Computed values

Q: What does r2SCAN meta-GGA give for a (20-21)-oriented hexagonal In3 Ni2 Sc3 surface (P-62m, No. 189) (treated as non-magnetic)?
A: The surface formation energy is 1.30 J/m^2.